Li3Zn2ScS5 (space group P3m1)
functional: r²SCAN
mean atomic volume: 17.7 Å³ per atom

RbSrOsO4 (space group P4/nmm)
functional: r²SCAN
mean atomic volume: 14.7 Å³ per atom